Ni solute at the Σ9(221)[1-10] STGB in fcc Ag, substituting for Ag 3.9 Å from the boundary plane, one solute atom per 0.76 nm² by r²SCAN (remark: this method missed its lab check) → segregation energy from a substitutional site in bulk Ag (negative if bound) 0.04 eV